Simulation summary

According to TASK on r²SCAN+rVV10 geometries, a zero-bias junction of FE Hf₀.₅Zr₀.₅O₂(001) (Pca2_1) with Ti-terminated TiN(111) on both sides (single-domain ordered alloy with 8 cation layers, abrupt contacts to rock-salt TiN strained to the film's lattice, zero of polarization at cubic fluorite, polarized away from the top contact, where 1/2 O is added per outermost cation) (remark: not checked against measurements; the film became distorted at an interface) has an out-of-plane electric field in the film (negative when opposite to the polarization) of -1.0 MV/cm.
According to HSE06, free-standing 2H-WS₂ monolayer with an adsorbed Sc atom (remark: such sites, shapes and spins missed their lab check) has a net spin magnetic moment (q = +2) of 1 μB, a nearest-neighbor distance of the Sc atom (to S) in the +2 charge state of 2.50 Å, a z(Sc) − z(outer atomic plane), charge state q = +2 of 1.70 Å, a Bader charge on Sc (q = +2) of 1.54 e, a net spin magnetic moment (q = +1) of 2 μB and a nearest-neighbor distance of the Sc atom (to S) in the +1 charge state of 2.52 Å.
According to HSE06, a Si dangling bond (backed by three C) with added H near the interface of SiO2 on 4H-SiC(1-100) (0.4 Å into the 4H-SiC from interface 2) (remark: one site in one model; shallow levels aren't counted; a lower structure may be missing; the defect moves or rebonds away from this site) has a q(E_F = E_VBM), 4H-SiC of 1 e and a defect charge state with the Fermi level at the conduction band edge of 4H-SiC of 0.00 e.
According to HSE06 (relaxed in HSE06), an O vacancy in amorphous Ga-Zn oxide (Ga:Zn = 1:5) (150-atom sample no. 4) (remark: a learned potential made the glass; not checked against measurements) has a percolation barrier for migration, referenced to the deepest site, charge +2 of 1.49 eV.